Computed values

Al3CuHfSc (space group P-3m1) by r2SCAN, from the Fermi surface -> mean intraband plasma frequency 2.56 eV
Cu2NiTh (space group R-3m) by r2SCAN, from the Fermi surface -> mean intraband plasma frequency 2.90 eV
Ta3Co2Si (space group Fd-3m) by r2SCAN, from the Fermi surface -> mean intraband plasma frequency 1.77 eV
ScTi5N3 (space group Pmn21) by r2SCAN, from the Fermi surface -> mean intraband plasma frequency 2.79 eV